DFT results

Ru-Ir-Ag compound Ru6IrAg (space group P4/mmm), point defect Ru_Ag[0], 32-atom cell / DFT-r2SCAN / density of states within about 0.4 eV of the Fermi level: 1.085 states/eV per atom